Computed values

Within PBEsol ΔSCF on r²SCAN+rVV10 geometries, a surface Hf atom (bonded to 4 O and 2 F, and to F of the adsorbate; 1.1 Å below the adsorbate-free surface's top heavy atom; one of 2 alike) beside reacted hexafluorobutadiene (split into C4F5 (on Hf and O) and F (on Hf)) on surface-fluorinated monoclinic HfO$_{2}$(001) bearing 7.6 bridging fluorine atoms per square nanometer (adsorbate coverage of 0.95 per nm²) (remark: its lab check passed, but had no case like this; one of several forms of this termination; the surface is metastable, as it has a lower form; other products may be lower; less sure for a transition metal in a compound) is found to have an E$_{B}$(Hf 4f7/2) − E$_{B}$(substrate Hf 4f7/2) of 0.16 eV.